{"compound": "α-Ti", "system": "(0001) surface, 9.2 Å film", "method": "DFT-r2SCAN", "DOS within ~0.2 eV of E_F [states/eV per atom]": 1.588}
{"compound": "VNb₂CN₂", "space_group": "#139", "system": "(110) surface, 4.3 Å film", "method": "DFT-PBEsol", "workfunction [eV]": 3.42}
{"compound": "TiHfSi₄", "space_group": "#38", "system": "(010) surface, 3.6 Å film", "method": "DFT (LDA)", "workfunction [eV]": 4.59}
{"compound": "RuReB₄", "space_group": "#187", "system": "neutral vacant Re site (Va_Re), 24-atom cell, from the pure elements", "method": "r2SCAN+rVV10", "remark": "doubtful: it includes the strain energy of another functional's geometry", "defect formation energy [eV]": 6.16}